Tl₂LaNaI₆ in R3 was studied in optPBE-vdW, where its volume per atom equals 46.1 Å^3/atom.